LC-ωPBE-D3(BJ)/SMD//B3LYP-D4 gives the solution reaction H₂O₂ + Hf(OH)₃(OHfF(OH)₂) → HfF(OH)₂(OOH) + Hf(OH)₄ (solvent: water) (purely implicit solvation in pure water, undissociated molecules at 1 M) (remark: checked against only a few measurements) a G(products) − G(reactants) at 25 °C of 6.9 kJ/mol.